DFT results

Task: estimate the HSE06 with spin–orbit coupling result for holes in Li4P2S6 (space group P-3m1).
Answer: absolute Seebeck coefficient S(T = 900 K) at doping level N = 1e+18 cm⁻³ 673 μV/K, absolute Seebeck coefficient S(T = 900 K) at doping level N = 1e+19 cm⁻³ 475 μV/K, absolute Seebeck coefficient S(T = 900 K) at doping level N = 1e+20 cm⁻³ 280 μV/K and absolute Seebeck coefficient S(T = 900 K) at doping level N = 1e+21 cm⁻³ 106 μV/K

Task: estimate the r²SCAN result for SrCa₂SbN (space group P4/mmm).
Answer: rms thermal displacement of Sr atoms parallel to c at 298 K 0.075 Å, √⟨u_⊥c²⟩ of Sr at 298 K 0.101 Å, rms thermal displacement of Ca atoms parallel to c at 298 K 0.119 Å, √⟨u_⊥c²⟩ of Ca at 298 K 0.103 Å, rms thermal displacement of Sb atoms parallel to c at 298 K 0.107 Å and √⟨u_⊥c²⟩ of Sb at 298 K 0.089 Å